[r2SCAN+rVV10] clean Cu(111) surface, surface Cu atom (bonded to 9 Cu, and to 2 Co of the adsorbate; level with the adsorbate-free surface's top heavy atom) beside intact adsorbed Co2(CO)8, coverage = 1.14/nm2 (remark: at best metastable, as a reacted form is lower): d_min(Cu–Cu) = 2.48 angstrom, longest Cu–Cu bond length = 2.56 angstrom, bond length between surface Cu and adsorbate Co = 2.65 angstrom